First-principles data

ZrW2TaSeS7 (space group Pm, #6) by r2SCAN+rVV10 -> density of electronic states g(E) within roughly 0.4 eV on either side of the Fermi level 0.408 states/eV per atom
GeSiCSn (space group P3m1, #156), neutral Sn on the Si site, simulation box of 36 atoms by DFT (PBEsol) -> density of electronic states g(E) within roughly 0.4 eV on either side of the Fermi level 0.110 states/eV per atom
Sn4Ag3Cu2Ni3 (space group P2/m, #10) by DFT (PBE) -> density of electronic states g(E) within roughly 0.4 eV on either side of the Fermi level 0.417 states/eV per atom
C15 V2Hf (space group Fd-3m, #227), Mn on the Hf site, 1 of 8 replaced by SCAN -> density of electronic states g(E) within roughly 0.4 eV on either side of the Fermi level 1.754 states/eV per atom
1T-titanium disulfide (space group P-3m1, #164), neutral interstitial Ti, (0001)-oriented, in-plane biaxial strain of +3%, supercell size 27 atoms by GFN1-xTB (tight binding) (remark: doubtful: it relaxed to a cell whose proportions differ from the given one's by over 8%) -> density of electronic states g(E) within roughly 0.4 eV on either side of the Fermi level 0.921 states/eV per atom
pyrite-type copper diselenide by DFT-LDA -> density of electronic states g(E) within roughly 0.4 eV on either side of the Fermi level 0.564 states/eV per atom
HfZr2TiSi4 (space group Pm), neutral O interstitial, 32-atom cell by r2SCAN meta-GGA -> density of electronic states g(E) within roughly 0.4 eV on either side of the Fermi level 0.355 states/eV per atom
W2Ta2SSe7 (space group Pm, #6) by rev-vdW-DF2 -> density of electronic states g(E) within roughly 0.4 eV on either side of the Fermi level 0.341 states/eV per atom
Ba2CuHgS4 (space group P4/mmm), As substituting for S (5-fold site), 1 in 16 by r2SCAN meta-GGA (remark: doubtful) -> density of electronic states g(E) within roughly 0.4 eV on either side of the Fermi level 0.221 states/eV per atom
WTiSi4 (space group F222, #22) by DFT (PBE) -> density of electronic states g(E) within roughly 0.4 eV on either side of the Fermi level 0.342 states/eV per atom
Sb3Se8 (space group R-3, #148) by r2SCAN meta-GGA -> density of electronic states g(E) within roughly 0.4 eV on either side of the Fermi level 0.337 states/eV per atom
PdPtGeSi (space group Pmc21, #26) by r2SCAN+SOC -> density of electronic states g(E) within roughly 0.4 eV on either side of the Fermi level 0.269 states/eV per atom
W3Ti2CN4 (space group P3m1, #156), neutral vacant Ti site (site 1 of 2), simulation box of 40 atoms by revPBE -> density of electronic states g(E) within roughly 0.4 eV on either side of the Fermi level 0.299 states/eV per atom
AgIr (space group P-6m2, #187) by r2SCAN meta-GGA -> density of electronic states g(E) within roughly 0.4 eV on either side of the Fermi level 0.975 states/eV per atom
PdAs2 (space group Pa-3) by r2SCAN meta-GGA -> density of electronic states g(E) within roughly 0.4 eV on either side of the Fermi level 0.210 states/eV per atom
InHg (space group R-3m, #166), Si on the In site, 12.5% Si doping, +2.4% biaxial strain in the (0001) plane by AM05 -> density of electronic states g(E) within roughly 0.4 eV on either side of the Fermi level 0.401 states/eV per atom